Computed values

[PBEsol on r2SCAN+rVV10 geometries] Be-substituted rocksalt CaO (4 Be_Ca per 16-f.u. cell), single stress-free SQS cell, P1, axes a_pc ≤ b_pc ≤ c_pc (remark: not checked against measurements): mean Born effective charge Z*_aa of Be = 1.73 e, avg. Be Born effective charge (BEC, bb component) = 1.73 e, average Born effective charge of Be along the c axis = 1.47 e, mean Born effective charge Z*_aa of Ca = 2.31 e, avg. Ca Born effective charge (BEC, bb component) = 2.33 e, average Born effective charge of Ca along the c axis = 2.32 e